Simulation summary

## stepped 4H-SiC(0001) surface with bilayer steps, H-terminated except at the reaction site, reaction H(g) + SiH2Cl* → SiH2* + HCl(g) (abstraction by a radical) at a surface C atom at a step's edge, neighbouring C site occupied by H, cell area 2.62 nm²
rev-vdW-DF2//r2SCAN+rVV10 results
remark: not checked against measurements
precursor-state adsorption energy before reaction (negative = bound): -0.12 eV